Calculated properties

Calculations on B3 Ca8 N8 [C2/m, no. 12] with r²SCAN yield a magnetisation μ0M of 0.038 T and a P(EF) of 61 %.